Computed values

[PBE0-D3(BJ)/SMD//B3LYP-D4 with no outer waters] reaction [Hf(OH)₄(H₂O)₂] + C₆H₁₅NO₃ ⇌ [Hf(C₆H₁₂NO₃)(OH)(H₂O)₂] + 3 H₂O in aqueous solution, ligand, in any protonation state: triethanolamine (remark: not checked against measurements, and ωB97M-V/SMD's mean absolute error on binding constants is 9.3 log units): base-10 logarithm of the equilibrium constant at 25 °C = 8.8
[LC-ωPBE-D3(BJ)/SMD//B3LYP-D4 with no outer waters] complexation reaction [Hf(OH)₄(H₂O)₂] + C₇H₆O₂ ⇌ [Hf(C₇H₅O₂)(OH)₃(H₂O)₂] + H₂O in aqueous medium, ligand, in any protonation state: benzoate (remark: not checked against measurements, and ωB97M-V/SMD's mean absolute error on binding constants is 9.3 log units): base-10 logarithm of the equilibrium constant at 25 °C = 4.1
[PBE0-D3(BJ)/SMD//B3LYP-D4 with no outer waters] the aqueous equilibrium [MoO(OH)3(H2O)] + C2H4O2 ⇌ [MoO(C2H3O2)(OH)2(H2O)2], ligand, in any protonation state: acetate (remark: not checked against measurements, and ωB97M-V/SMD's mean absolute error on binding constants is 9.3 log units): base-10 logarithm of the equilibrium constant at 25 °C = -0.6